Simulation summary

We ran r2SCAN on LaNbIr2Al in I-4m2, tetragonal and found that its mean Bader basin volume (La) is 20.8 Å³, its mean Bader basin volume (Nb) is 15.1 Å³, its mean Bader basin volume (Ir) is 28.3 Å³ and its mean Bader basin volume (Al) is 7.2 Å³.